DFT results

compound; symmetry; case; method; remark; result
C4H4N4O2Zn (10-2) surface; P2_1/c, no. 14; H-terminated, with O beneath; r²SCAN+rVV10; -; surface energy per unit area 0.3 J/m²
Al7 Cu16 Tm6; Fm-3m, no. 225; single vanadium impurity atom; r2SCAN; "it replaces Cu; 4f moments left out"; "enthalpy of solution at saturation 0.70 eV; volume change ΔV 5.2 Å³ per solute atom; solute magnetic moment 2.1 μB"
Cr2 S4 Ti1 (001) surface; C2/m, no. 12; Cr-terminated, with S beneath and, on the other side, S-terminated, with Ti beneath; r2SCAN; -; "surface energy averaged over both terminations 1.00 J/m²; mean tensile surface stress averaged over in-plane directions 0.7 N/m"
LaPdSbO6; P-31c; (10-12) surface, ending in 2 O over 2 O and PdSb, from the bulk band edges; r2SCAN; -; VBM depth below vacuum 7.0 eV
F2 Fe2 O1 Se2 Sr2 (103) surface; I4/mmm, no. 139; terminated by a half-occupied layer of FeO, with Se beneath, from the bulk band edges; r2SCAN; -; EA 3.5 eV
In0.104Ga0.896Se; R3m, no. 160; random substitutional alloy; r²SCAN+rVV10; -; formation enthalpy -0.7 eV atom⁻¹
As1 Bi1 Te3 (10-2) surface; P2_1/m, no. 11; Te-terminated, with BiTe, As and Te beneath, from the bulk band edges; r²SCAN+rVV10; -; EA 4.6 eV
gallium arsenide (GaAs); -; complex formed by a vacancy on the As sublattice and a S-for-As substitution; r2SCAN; "the host may rearrange around S_As–v_As(0); S_As–v_As can rearrange into a lower defect"; trap level Et − Ev (2+/0) 0.24 eV
monoclinic hafnium oxide; -; complex formed by an In-for-Hf substitution and an Al-for-Hf substitution; HSE06; -; "complex binding energy (positive means attraction) for Fermi level in the middle of the gap 0.02 eV; complex binding energy (positive means attraction) for Fermi level at the conduction band minimum 0.02 eV"
Hf5NbC6; C2/m; (010) surface, ending in Hf2C2 over HfNbC2; r2SCAN; -; mean of the two principal surface stresses (tension positive) 1.0 N/m
alpha-alumina; R-3c, no. 167; complex formed by a Ge-for-Al substitution and a F-for-O substitution; r2SCAN; "some electrons of F_O–Ge_Al(-3) may be the host's own; some electrons of F_O–Ge_Al(-4) may be the host's own"; trap level Et − Ev (3−/4−) 6.70 eV
monoclinic cerium niobate (110) surface; -; CeO-terminated, with O beneath, from the bulk band edges; HSE06; -; EA 0.8 eV